Crystal & Symmetry & Functional & Result \\
\hline
intermetallic MgIn$_2$ & I4/mmm & GGA-PBEsol & logarithmic average phonon frequency ω$_{log}$ 7.6 meV; clean-limit London penetration depth 28 nm; coherence length ξ of the defect-free superconductor 540 nm; superconducting gap variation over the Fermi surface 29 %; λ × mean-squared phonon energy 81 meV² \\
intermetallic Pd$_2$AgHg & I4/mmm & GGA-PBEsol & logarithmic average phonon frequency ω$_{log}$ 11.5 meV; λ × mean-squared phonon energy 17 meV² \\
CaAuCd2 & Cmcm & GGA-PBEsol & logarithmic average phonon frequency ω$_{log}$ 9.3 meV; λ × mean-squared phonon energy 46 meV² \\
YSbTe & P4/nmm & GGA-PBEsol & logarithmic average phonon frequency ω$_{log}$ 11.4 meV; clean-limit London penetration depth 57 nm; coherence length ξ of the defect-free superconductor 2836 nm; λ × mean-squared phonon energy 72 meV² \\
intermetallic Zr$_3$CdAl & Cmmm & GGA-PBEsol & logarithmic average phonon frequency ω$_{log}$ 14.1 meV; clean-limit London penetration depth 85 nm; coherence length ξ of the defect-free superconductor 165 nm; superconducting gap variation over the Fermi surface 75 %; λ × mean-squared phonon energy 156 meV² \\
intermetallic LiAl$_2$ & I4/mmm & GGA-PBEsol & logarithmic average phonon frequency ω$_{log}$ 22.7 meV; clean-limit London penetration depth 31 nm; coherence length ξ of the defect-free superconductor 1123 nm; λ × mean-squared phonon energy 320 meV² \\
intermetallic KSrHg$_2$ & P4/mmm & GGA-PBEsol & logarithmic average phonon frequency ω$_{log}$ 4.2 meV; clean-limit London penetration depth 61 nm; coherence length ξ of the defect-free superconductor 213 nm; superconducting gap variation over the Fermi surface 50 %; λ × mean-squared phonon energy 31 meV² \\
magnesium ruthenium silicide (MgRu$_2$Si) & Fm-3m & GGA-PBEsol & logarithmic average phonon frequency ω$_{log}$ 18.0 meV; clean-limit London penetration depth 32 nm; coherence length ξ of the defect-free superconductor 1380 nm; λ × mean-squared phonon energy 181 meV² \\
intermetallic KGa$_2$ & Imma & GGA-PBEsol & logarithmic average phonon frequency ω$_{log}$ 9.9 meV; clean-limit London penetration depth 75 nm; coherence length ξ of the defect-free superconductor 39 nm; superconducting gap variation over the Fermi surface 18 %; λ × mean-squared phonon energy 150 meV² \\
intermetallic ZrGa & I4$_1$/amd & GGA-PBEsol & logarithmic average phonon frequency ω$_{log}$ 17.1 meV; λ × mean-squared phonon energy 94 meV² \\
LiTiSi & P4/nmm & GGA-PBEsol & logarithmic average phonon frequency ω$_{log}$ 24.8 meV; λ × mean-squared phonon energy 275 meV² \\
intermetallic BaSr$_2$ & Immm & GGA-PBEsol & logarithmic average phonon frequency ω$_{log}$ 5.3 meV; λ × mean-squared phonon energy 5 meV² \\
intermetallic La$_6$InGa & P4/mmm & GGA-PBEsol & logarithmic average phonon frequency ω$_{log}$ 7.0 meV; clean-limit London penetration depth 85 nm; coherence length ξ of the defect-free superconductor 11 nm; superconducting gap variation over the Fermi surface 20 %; λ × mean-squared phonon energy 110 meV² \\
ThSnSb & P4/nmm & GGA-PBEsol & logarithmic average phonon frequency ω$_{log}$ 9.8 meV; clean-limit London penetration depth 54 nm; coherence length ξ of the defect-free superconductor 861 nm; λ × mean-squared phonon energy 62 meV² \\
intermetallic La$_6$ScTl & Fm-3m & GGA-PBEsol & logarithmic average phonon frequency ω$_{log}$ 7.0 meV; clean-limit London penetration depth 81 nm; coherence length ξ of the defect-free superconductor 71 nm; superconducting gap variation over the Fermi surface 20 %; λ × mean-squared phonon energy 56 meV² \\
intermetallic LiTi$_2$Zn$_2$Al & P4/mmm & GGA-PBEsol & logarithmic average phonon frequency ω$_{log}$ 19.9 meV; λ × mean-squared phonon energy 177 meV² \\
intermetallic ReGa$_4$ & Im-3m & GGA-PBEsol & logarithmic average phonon frequency ω$_{log}$ 11.8 meV; clean-limit London penetration depth 64 nm; coherence length ξ of the defect-free superconductor 130 nm; superconducting gap variation over the Fermi surface 49 %; λ × mean-squared phonon energy 140 meV² \\
barium bismuth antimonide (Ba$_2$BiSb$_2$) & Immm & GGA-PBEsol & logarithmic average phonon frequency ω$_{log}$ 6.1 meV; clean-limit London penetration depth 83 nm; coherence length ξ of the defect-free superconductor 48 nm; superconducting gap variation over the Fermi surface 63 %; λ × mean-squared phonon energy 74 meV² \\
lead arsenide (PbAs) & Fm-3m & GGA-PBEsol & logarithmic average phonon frequency ω$_{log}$ 10.4 meV; clean-limit London penetration depth 29 nm; coherence length ξ of the defect-free superconductor 592 nm; superconducting gap variation over the Fermi surface 44 %; λ × mean-squared phonon energy 91 meV² \\
intermetallic La$_2$Mg$_3$Al & P6$_3$/mmc & GGA-PBEsol & logarithmic average phonon frequency ω$_{log}$ 7.7 meV; clean-limit London penetration depth 91 nm; coherence length ξ of the defect-free superconductor 35 nm; superconducting gap variation over the Fermi surface 29 %; λ × mean-squared phonon energy 126 meV² \\
intermetallic Ba$_5$Ga$_5$Bi & P-6m2 & GGA-PBEsol & logarithmic average phonon frequency ω$_{log}$ 9.3 meV; λ × mean-squared phonon energy 33 meV² \\
palladium selenide (PdSe$_2$) & Pnnm & GGA-PBEsol & logarithmic average phonon frequency ω$_{log}$ 10.8 meV; clean-limit London penetration depth 64 nm; coherence length ξ of the defect-free superconductor 68 nm; superconducting gap variation over the Fermi surface 32 %; λ × mean-squared phonon energy 163 meV² \\
CsCl-type ThBi & - & GGA-PBEsol & logarithmic average phonon frequency ω$_{log}$ 6.3 meV; clean-limit London penetration depth 65 nm; coherence length ξ of the defect-free superconductor 88 nm; superconducting gap variation over the Fermi surface 86 %; λ × mean-squared phonon energy 47 meV² \\
radium gold hydride (RaAuH$_2$) & I4/mcm & GGA-PBEsol & logarithmic average phonon frequency ω$_{log}$ 14.5 meV; clean-limit London penetration depth 60 nm; coherence length ξ of the defect-free superconductor 138 nm; superconducting gap variation over the Fermi surface 50 %; λ × mean-squared phonon energy 3453 meV² \\